Y3As2Bi in P-3m1, P-3m1 order with 33% unlike pairs; DFT-r2SCAN; lattice constant a 4.207 Å; lattice constant c 10.48 Å; density 6.464 g/cm³; mean distance to the nearest neighbour 2.956 Å